Simulation summary

Formula, Space group, Case, Method, Result
Ca2LaMoO5N, Cmc21, (110) surface, r2SCAN, surface energy γ 0.54 J/m2
Sr₇Nb₂O₁₂, #155, -, HSE06, theoretical band-gap energy 4.96 eV
Hf9Si8N16, C2/m, no spin, r2SCAN, mass density 8.29 g/cc; cohesive energy of the solid 6.57 eV per atom; density of states at the Fermi level 0.172 per eV per atom
Na₂CaBr₄, #139, -, r2SCAN+rVV10, mass density 3.34 g/cc; energy relative to the most stable decomposition products 19 meV per atom; cohesive energy of the solid 3.48 eV per atom